p(2×1)-O/W(110) (0.5 ML, threefold hollow), C atom (in C2H5Zn; bonded to 3 H and C) of the adsorbed product of the step ZnEt2 → ZnEt* + Et*, coverage 0.88 × 10¹⁴ cm⁻² | r2SCAN on r2SCAN+rVV10 geometries (remark: the product may have lower forms) | atoms-in-molecules (AIM) charge on C in the ground state: 0.01 e | final-state partial charge on C from Bader analysis, including the charge of the core hole: -1.09 e | screening electrons gained by the adsorbate with the core hole (Bader count, which overstates charge transfer): 0.48
(101)-oriented α-cristobalite SiO2 with surface concentrations of 2.4 × 10¹⁴ OSi(CH3)3/cm² and 2.4 × 10¹⁴ OH/cm², C atom (in a molecule with no bond to the surface; bonded to H and 2 N; C-N 1.32 to 1.34 Å) of intact adsorbed 1,2,4-triazole, coverage 0.61 × 10¹⁴ cm⁻² | r2SCAN on r2SCAN+rVV10 geometries (remark: one of several forms of this termination) | atoms-in-molecules (AIM) charge on C in the ground state: 1.14 e | final-state partial charge on C from Bader analysis, including the charge of the core hole: -0.19 e | screening electrons gained by the adsorbate with the core hole (Bader count, which overstates charge transfer): 0.10
4H-SiC (P63mc), vanadium (V, which isn't a vacancy) on Si's site, 4H polytype, charge +1, on the Si site with 4 C at 1.89 to 1.90 Å, atom: C with 1 V at 1.91 Å and 3 Si at 1.91 Å, 1.9 Å from the defect | r2SCAN meta-GGA | QTAIM atomic charge of C in the ground state: -2.31 e | defect-induced change in the Bader charge on carbon: 0.42 e
amorphous HfO2 with 6.7 OH groups/nm², C atom (bonded to 3 H and Si) of intact adsorbed SiMeCl3, coverage 0.84 × 10¹⁴ cm⁻² | r2SCAN on r2SCAN+rVV10 geometries (remark: one small patch, and a learned potential made the glass; at best metastable, as a reacted form is lower; a bond of the surface opens) | atoms-in-molecules (AIM) charge on C in the ground state: -0.72 e | final-state partial charge on C from Bader analysis, including the charge of the core hole: -1.42 e | screening electrons gained by the adsorbate with the core hole (Bader count, which overstates charge transfer): 0.12
pristine molybdenum (110) substrate, C atom (bonded to 2 H, N and C; one of 6 alike) of intact adsorbed Ta(NtBu)(NEt2)3, coverage 0.65 × 10¹⁴ cm⁻² | r2SCAN on r2SCAN+rVV10 geometries | atoms-in-molecules (AIM) charge on C in the ground state: 0.37 e | final-state partial charge on C from Bader analysis, including the charge of the core hole: -0.77 e | screening electrons gained by the adsorbate with the core hole (Bader count, which overstates charge transfer): 0.60 | range of initial-state C 1s core-level shifts among like atoms (max − min): 0.55 eV
fluorinated (111)-oriented bixbyite Y2O3 surface with 3.1 μ-F per nm², C atom (in CHO2; bonded to H and 2 O) of reacted HCOOH (split into CHO2 (on Y) and H (on O)), coverage 0.52 × 10¹⁴ cm⁻² | r2SCAN on r2SCAN+rVV10 geometries (remark: other products may be lower; less sure, as electrons probably drifted into a level that the hole pulls down) | final-state partial charge on C from Bader analysis, including the charge of the core hole: 0.47 e | screening electrons gained by the adsorbate with the core hole (Bader count, which overstates charge transfer): 0.36
hydroxylated bixbyite In2O3(111) substrate with 3.4 × 10¹⁴ bridging OH groups/cm², C atom (in C2F3O2; bonded to 2 O and C) of the adsorbed product of the step OH* + CF3COOH → O2CCF3* + H2O, coverage 0.56 × 10¹⁴ cm⁻² | r2SCAN on r2SCAN+rVV10 geometries (remark: the product may have lower forms; less sure, as electrons probably drifted into a level that the hole pulls down) | final-state partial charge on C from Bader analysis, including the charge of the core hole: 0.58 e | screening electrons gained by the adsorbate with the core hole (Bader count, which overstates charge transfer): 0.37
Si(100)-(2×1), with one H on each dimer atom, C atom (in C5H12CuNO; bonded to 3 H and N; one of 2 alike) of the adsorbed product of the step Si-H* + Cu(dmap)2 → Si-Cu(dmap)* + Hdmap (dmap = 1-dimethylamino-2-propoxo), coverage 0.85 per nm² | r2SCAN on r2SCAN+rVV10 geometries (remark: the product may have lower forms) | atoms-in-molecules (AIM) charge on C in the ground state: 0.30 e | final-state partial charge on C from Bader analysis, including the charge of the core hole: -0.79 e | screening electrons gained by the adsorbate with the core hole (Bader count, which overstates charge transfer): 0.23 | range of initial-state C 1s core-level shifts among like atoms (max − min): 0.10 eV
clean β-Si3N4(0001) surface, C atom (in C6H17N2Si; bonded to 3 H and N; C-N 1.49 Å) of reacted SiMe2(NMe2)2 (split into C6H17N2Si (on N and Si) and H (on N)), coverage 0.67 × 10¹⁴ cm⁻² | r2SCAN on r2SCAN+rVV10 geometries (remark: the surface is metastable, as it has a lower form; other products may be lower) | atoms-in-molecules (AIM) charge on C in the ground state: 0.21 e | final-state partial charge on C from Bader analysis, including the charge of the core hole: -0.80 e | screening electrons gained by the adsorbate with the core hole (Bader count, which overstates charge transfer): 0.18
adsorbate-free cubic-phase TaN(100) with structural distortion, C atom (bonded to O and Co, and to Ta of the surface; one of 4 alike) of intact adsorbed dicobalt hexacarbonyl tert-butylacetylene, coverage 0.65 × 10¹⁴ cm⁻² | r2SCAN on r2SCAN+rVV10 geometries (remark: the thin slab distorts; the surface is metastable, as it has a lower form; a lower magnetic state wasn't used; partly dissociated, with a bond stretched by over 18%) | atoms-in-molecules (AIM) charge on C in the ground state: 0.39 e | final-state partial charge on C from Bader analysis, including the charge of the core hole: -0.26 e | screening electrons gained by the adsorbate with the core hole (Bader count, which overstates charge transfer): 0.95
bare monoclinic-phase ZrO2 (001) substrate, C atom (in C2H5S; bonded to 2 H, C and S) of reacted EtSH (split into C2H5S (on Zr) and H (on O)), coverage 0.93 × 10¹⁴ cm⁻² | r2SCAN on r2SCAN+rVV10 geometries (remark: the surface is metastable, as it has a lower form; other products may be lower) | atoms-in-molecules (AIM) charge on C in the ground state: 0.00 e | final-state partial charge on C from Bader analysis, including the charge of the core hole: -1.04 e | screening electrons gained by the adsorbate with the core hole (Bader count, which overstates charge transfer): 0.22
additional C atom in a-Ru80P20, one periodic cell, energetically preferred site, d(Ru) = 1.94, 1.98, 2.05, 2.10, 2.15, 2.37 Å | r2SCAN meta-GGA (remark: a learned potential made the glass) | Bader charge QB of carbon: -0.75 e | approximate partial volume of C: 6.3 Å^3 | max. host atom displacement (Ru moves most): 0.51 Å
TiN(111) with NH adsorbed at 100% of the lattice positions that the next N atoms would occupy, C atom (in C7H13N2Ti; bonded to H, 2 C and Ti; one of 5 alike) of the adsorbed product of the step N-Ti(C5H5)(NMe2)2* + NH3 → N-Ti(C5H5)(NH2)(NMe2)* + HNMe2 (earlier: TiCp(NMe2)3 binds at N-H and loses NMe2 as HNMe2), coverage 1.08 × 10¹⁴ cm⁻² | r2SCAN on r2SCAN+rVV10 geometries (remark: an idealized termination; the product may have lower forms; the hole is probably overscreened in this small cell; a charge-transfer final state, so the main line may lie higher) | final-state partial charge on C from Bader analysis, including the charge of the core hole: -1.27 e | screening electrons gained by the adsorbate with the core hole (Bader count, which overstates charge transfer): 0.74
pristine copper (111) substrate, C atom (bonded to 3 H and O; one of 4 alike) of intact adsorbed Sn(OMe)4, coverage 1.14 × 10¹⁴ cm⁻² | r2SCAN on r2SCAN+rVV10 geometries (remark: partly dissociated, with a bond stretched by over 18%) | atoms-in-molecules (AIM) charge on C in the ground state: 0.52 e | range of initial-state C 1s core-level shifts among like atoms (max − min): 0.19 eV
O(2×2)/Ru(0001) surface with hcp-site O at 1/4 ML coverage, C atom (in a molecule with no bond to the surface; bonded to 3 H and Si; C-Si 1.86 Å; one of 2 alike) of intact adsorbed SiMe3(OEt), coverage 0.99 × 10¹⁴ cm⁻² | r2SCAN on r2SCAN+rVV10 geometries | atoms-in-molecules (AIM) charge on C in the ground state: -0.71 e | range of initial-state C 1s core-level shifts among like atoms (max − min): 0.10 eV
bare rutile SnO2(110), C atom (in CHO2; bonded to H and 2 O) of reacted HCOOH (split into CHO2 (on Sn) and H (on O)), coverage 0.78 per nm² | r2SCAN on r2SCAN+rVV10 geometries (remark: other products may be lower) | atoms-in-molecules (AIM) charge on C in the ground state: 1.65 e